Computed values

Q: What does DFT-r2SCAN give for the Sc-Y pair (ScHf–YHf) in baddeleyite-type hafnium(IV) oxide (charge 0, atom: Y with 7 O at 2.17 to 2.36 Å, part of the defect)?
A: The ground-state partial charge on yttrium from Bader analysis is 2.24 e.

Task: estimate the rev-vdW-DF2 result for an ordered monolayer of the amine C8H19N (R-NH2 → RNH2*, R = octyl) on (110) face of bare tantalum (5.21 molecules per nm², 2 per cell) (remark: not checked against measurements).
Answer: monolayer formation energy per molecule from the uncoated substrate and the vapor (negative values favorable) -1.49 eV, grafting energy per unit area from the vapour onto the ungrafted surface (negative = favourable) -7.8 eV/nm² and work function of the bare surface 5.00 eV

Task: estimate the DFT-PBEsol result for the band of the O-C stretch of CH3 bonded to O (mixed with the Hf-O stretch of O bonded to C and Hf; the higher in wavenumber of 2 such; one mode per cell) at the reacting site after the step O-Hf(OMe)3* + H2S → O-Hf(OMe)2(SH)* + MeOH (earlier: Hf(OMe)4 monomer binds at O-H and loses OMe as MeOH) on α-cristobalite SiO2(101) with 4.9 single silanols per nm² (1.6 nm² cell) (remark: such values missed their lab check in r2SCAN+rVV10; the product may have lower forms).
Answer: band position (harmonic approximation) 1216 cm⁻¹

Q: What does transition-state theory on HSE06-D3(BJ)//r2SCAN+rVV10 give for the reaction N-H* + Ga(NMe2)3 → N-Ga(NMe2)2* + HNMe2 (first ligand exchange) on β-Si3N4(0001) with 6.0 NH2 and 6.0 NH per nm² (1.50 nm² cell) (remark: r2SCAN+rVV10 missed its lab check on barriers; the products lie above the transition state)?
A: The log10 surface reaction rate constant (s⁻¹, from the adsorbed state, 100 °C) is 5.9, the log10 surface reaction rate constant (s⁻¹, from the adsorbed state, 200 °C) is 7.3, the log10 surface reaction rate constant (s⁻¹, from the adsorbed state, 300 °C) is 8.3 and the log10 surface reaction rate constant (s⁻¹, from the adsorbed state, 400 °C) is 9.0.

Q: What does r2SCAN molecular dynamics give for the recoil ejection of Cl from the surface of rearranged form of bare β-Ga2O3(010), then modified (O replaced by 2 Cl: 2.9 per nm²) (kick along the outward normal to the Cl atom, which has 1 Cl-Ga bond to the surface and is outermost, 1.37 nm² cell at 0 K) (remark: not checked against measurements; from the kinematics of one elastic head-on hit from behind, so not a sputtering threshold)?
A: The incident He ion energy E_i at which T_max reaches the recoil threshold is 13.5 eV, the incident Ne ion energy E_i at which T_max reaches the recoil threshold is 5.31 eV, the incident Ar ion energy E_i at which T_max reaches the recoil threshold is 4.93 eV, the incident Kr ion energy E_i at which T_max reaches the recoil threshold is 5.88 eV, the incident Xe ion energy E_i at which T_max reaches the recoil threshold is 7.33 eV and the knock-on threshold (incident electron energy) is 74.0 keV.

Task: estimate the optB88-vdW//rev-vdW-DF2 result for the surface reaction CH2CHCHC_ads → CHCHCHC_ads + H_ads on single-crystal Pt(111) (remark: not checked against measurements).
Answer: reaction energy relative to isolated adsorbed species, without coadsorbate interactions 0.26 eV

Q: What does LDA on r2SCAN+rVV10 geometries give for a short-circuited capacitor of orthorhombic Pca2_1 Hf0.5Zr0.5O2(001) with ZrN(001) electrodes (8 cation planes thick, ordered alloy, rock-salt ZrN strained to fit the film, abrupt single-domain model, polarization counted from cubic fluorite) (remark: not checked against measurements)?
A: The out-of-plane internal field E_int in the film (positive if parallel to the polarization) is -0.1 MV/cm.

Q: What does LAK on r2SCAN geometries give for an O atom (bonded to 1 Ga and 3 Zn; 3.30 Å from the defect) at an O vacancy with one H 3.7 Å away (charge -1; as H on metal; the missing O was bonded to 2 Ga and 1 Zn; the metals nearest to the vacant site are Zn at 1.4 Å, In at 1.9 Å, Zn at 2.3 Å, Ga at 3.0 Å and Zn at 3.3 Å) in non-crystalline In–Ga–Zn oxide with [In]:[Ga]:[Zn] = 1:1:2 (remark: such values missed their lab check; a learned potential made the glass; metals trap two of the electrons, and in HSE06 such forms are almost never as stable as charge +1; the sign means little, as η is near 1)?
A: The C_Q(¹⁷O) is 2.59 MHz.

Q: What does binary-encounter-Bethe (BEB) theory on G0W0 levels//ωB97X-D3(BJ) give for gaseous SnMe2(vinyl) (name: dimethyl(vinyl)tin) (remark: not checked against measurements)?
A: The position of the maximum in the electron ionisation cross-section is 64 eV.

Task: estimate the r2SCAN+rVV10 result for Zr(NMe2)4 adsorbed on bare GaN(10-10) (coverage 0.55 per nm², intact) (remark: partly dissociated, with a bond stretched by over 18%).
Answer: shortest adsorbate–surface Zr–N distance 2.24 Å, shortest adsorbate–surface N–Ga distance 1.98 Å, largest change in d(Zr–N) from the free to the adsorbed molecule 0.487 Å, largest change in d(C–N) from the free to the adsorbed molecule 0.040 Å and largest change in d(C–H) from the free to the adsorbed molecule -0.019 Å

Q: What does PBEsol at r2SCAN's lattice give for Si on As's site next to interstitial H in cubic BAs (space group F-43m) (charge 0, Cs symmetry, local vibrational mode: the 2nd highest of 9)?
A: The harmonic frequency calculated in the 64-atom host supercell with one k-point is 1212 cm⁻¹.

Q: What does G0W0@ωB97X-D3(BJ)//ωB97X-D3(BJ) give for gaseous Sc(NHMe)3 (name: tris(methylamido)scandium) (remark: not checked against measurements)?
A: The binding energy of occupied level 7 counted down from the HOMO, degenerate levels counted once is 14.0 eV, the binding energy of occupied level 8 counted down from the HOMO, degenerate levels counted once is 14.4 eV, the binding energy of occupied level 9 counted down from the HOMO, degenerate levels counted once is 15.2 eV, the binding energy of occupied level 10 counted down from the HOMO, degenerate levels counted once is 15.5 eV, the binding energy of occupied level 11 counted down from the HOMO, degenerate levels counted once is 15.6 eV and the binding energy of occupied level 12 counted down from the HOMO, degenerate levels counted once is 20.9 eV.

Task: estimate the r2SCAN+rVV10 result for the reaction H(g) + Cl* → HCl(g) (abstraction by a radical) at a surface C atom on diamond(001)-2×1, otherwise covered with H (a neighbouring C bears H, 1.01 nm² cell) (remark: not checked against measurements).
Answer: ΔE_ads before reaction (negative if bound) -0.09 eV, energy change on going from the separated reactants to the separated products -0.69 eV, product-complex energy relative to the separated reactants (products adsorbed, not yet desorbed) -0.87 eV and E_des of the gaseous product 0.18 eV

Q: What does DFT-r2SCAN give for a Ga atom (bonded to 4 O; 2.53 Å from the defect) at an O vacancy with one H 4.4 Å away (charge -1; as H on metal; the missing O was bonded to 3 In; the metals nearest to the vacant site are In at 1.5 Å, In at 2.2 Å, Ga at 2.5 Å, In at 2.7 Å and In at 3.5 Å) in non-crystalline In–Ga–Zn oxide with [In]:[Ga]:[Zn] = 3:1:2 (remark: not checked against measurements; a learned potential made the glass; it may ionize in a larger cell; metals trap two of the electrons, and in HSE06 such forms are almost never as stable as charge +1; includes a lasting rearrangement of the glass; without the cell's charged background, about 0.2 eV higher per unit of positive charge; with the core hole its sign may differ)?
A: The initial-state gallium 1s core-electron binding energy minus its mean value in the film without defects is 0.44 eV and the initial-state ΔBE(Ga 1s) vs. the same atom without the defect is 0.49 eV.

Q: What does PBE0-D3(BJ)//ωB97X-D3(BJ) give for the gas-phase dissociative ionization e⁻ + BMe2(SiMe3) → BMe2 + SiMe3⁺ + 2 e⁻ (remark: not checked against measurements)?
A: The E_th (thermochemical, 0 K) is 9.71 eV.

Q: What does transition-state theory with Eckart tunneling on ωB97M-V//ωB97X-D3(BJ) give for the gas-phase oxygen transfer Rh(hfac)(CO)2 + N2O → RhO(hfac)(CO)2 + N2 (hfac: hexafluoroacetylacetonate) (remark: this method missed its lab check on rates; needs a change of spin, so may be far slower; a path in another spin may be far faster; a far lower saddle may exist)?
A: The log10 of the triplet-channel high-pressure limiting rate coefficient in cm³ molecule⁻¹ s⁻¹ at 100 °C is -43.5, the log10 of the triplet-channel high-pressure limiting rate coefficient in cm³ molecule⁻¹ s⁻¹ at 200 °C is -37.0, the log10 of the triplet-channel high-pressure limiting rate coefficient in cm³ molecule⁻¹ s⁻¹ at 300 °C is -32.8 and the log10 of the triplet-channel high-pressure limiting rate coefficient in cm³ molecule⁻¹ s⁻¹ at 400 °C is -29.7.